boron nitride, boron recoil atom, h-BN structure, bonded to 3 N, 192-atom cell, 0 K, r2SCAN+rVV10 lattice parameters, PKA direction [0.82 0.18 -1 0.92] in four-index notation, 69° off-bond, 0.7 Å impact parameter on the B atom 4.3 Å ahead, individual trajectory, recoil energy 35.7 eV by r²SCAN molecular dynamics → number of vacant B sites left 1, number of vacant N sites left 0.00, number of atoms left out of place (interstitial, shifted or on another element's site) 2, number of atoms that took a like atom's site 0.00, final distance of the struck atom from its site 5.5 Å